DFT results

wurtzite GaN with Ca on 8.33% of the cation sites and Zr on 8.33% of the cation sites, (0001) film at +2% biaxial strain, one quasi-random Ga40Ca4Zr4N48 cell
functional: r2SCAN+rVV10
volume per cation site: 24.74 Å³
c/a ratio: 1.546
mean internal parameter u: 0.3885
mean in-plane stress (positive if tensile): 6.5 GPa